LAK predicts that siderite (FeCO3) (space group R-3c) has a formation energy of -1.52 eV/atom. Experimentally, FeCO3 (R-3c) has a formation enthalpy of -740.6 kJ/mol (298 K). DFT-HSE06 gives B1 rubidium fluoride a formation energy of -2.73 eV/atom. Experiment gives RbF (Fm-3m) a formation enthalpy of -557.7 kJ/mol (298 K). r2SCAN+D3 predicts that CePt (space group Cmcm) has a formation energy of -1.15 eV/atom. As measured, it has a formation enthalpy of -207.6 kJ/mol (298 K, high temperature calorimetry). DFT-PBE gives tetragonal CsPb2Br5 (space group I4/mcm) a formation energy of -1.17 eV/atom.